Computed values

RPBE//rev-vdW-DF2 run on O-precovered Ru(0001) (5.9 O per nm²) with adsorbed Ru(CO)4, 1.02 nm² surface supercell (remark: the same calculation in rev-vdW-DF2 missed its lab check on clean surfaces; a ligand is bound by another atom than usual; an adsorbed state may be short-lived; it may split as it lands) finished: change in adsorption energy from the clean surface (positive if weaker) = 0.86 eV
optB88-vdW//rev-vdW-DF2 run on Si atom adsorbed on Rh(211) at a Si precoverage of 4.5 nm⁻², 1.78 nm² surface supercell (remark: the same calculation in rev-vdW-DF2 missed its lab check on clean surfaces; the clean surface's cell may differ in width) finished: change in adsorption energy from the clean surface (positive if weaker) = 0.82 eV
optB88-vdW//rev-vdW-DF2 run on Co(CO)3(NO) on the Al/Co-terminated (110) surface of CoAl at an initial CH3 coverage of 4.4 nm⁻², 0.91 nm² surface supercell (remark: the same calculation in rev-vdW-DF2 missed its lab check on clean surfaces; the layer rearranges into a higher form than its reference, and a lower one may exist; an adsorbed state may be short-lived) finished: change in adsorption energy from the clean surface (positive if weaker) = 0.23 eV
optB88-vdW//rev-vdW-DF2 run on adsorbed atomic H on Al-terminated RuAl(100) precovered with 22.3 × 10¹⁴ O atoms/cm², 1.07 nm² surface supercell (remark: the same calculation in rev-vdW-DF2 missed its lab check on clean surfaces; the surface itself rearranges; may include a further rebuilding of the surface; the clean surface was searched harder than the layer) finished: change in adsorption energy from the clean surface (positive if weaker) = 0.29 eV